First-principles data

hybrid DFT (HSE06) gives the O–vacancy complex (ON–VB) in B1 N1 [F4̄3m, No. 216] (most stable configuration of each charge state) (remark: not checked against measurements) a min eig(P_ij), elastic dipole tensor, q = -1, E_F − E_VBM = 0 (positive for expansion) of -2.7 eV, an intermediate principal value of the elastic dipole tensor (positive = expansive) for charge state -1, Fermi level at the VBM of 5.3 eV and a P_1 in the -1 charge state for E_F = E_v (elastic dipole principal values ordered P_1 ≥ P_2 ≥ P_3, positive for dilatation of the crystal) of 5.8 eV.
r2SCAN+rVV10//rev-vdW-DF2 gives the reaction Ru(chd)(CO)3* → Ru(CO)3* + chd* on Ru(0001) precovered with 7.5 O per nm² (1.59 nm² cell, chd: 1,3-cyclohexadiene) (remark: the same calculation in rev-vdW-DF2 missed its lab check on clean surfaces' barriers; only an estimate, as no saddle converged) a forward activation barrier from the adsorbed reactant of 2.69 eV and an energy of the activated complex relative to the reactant in the gas phase of -0.38 eV.
PBEsol on r2SCAN geometries gives Y_Ru in a-Ru₅₀Ta₅₀ (averaged over sites) (remark: not checked against measurements; a learned potential made the glass; only 2 sites gave a value) an E_sub with μ_Y and μ_Ru set to the bulk elements of 2.00 eV.
RPBE + dilute-defect thermodynamics gives intermetallic Al₄Ca [I4/mmm, No. 139] (0.2 at% Ca above stoichiometry) (remark: the same calculation in r2SCAN missed its lab check on diffusion in compounds) an in-plane (⟂ c) effective diffusion activation energy at 300 °C, Al vacancy mechanism, including formation and migration terms of 0.35 eV, an apparent basal-plane diffusion activation energy at 300 °C, Ca antisite–vacancy complex mechanism, formation plus migration of 1.27 eV and a Q_eff (E_f + E_m) for diffusion via Al interstitials, ⊥ c, 300 °C of 2.46 eV.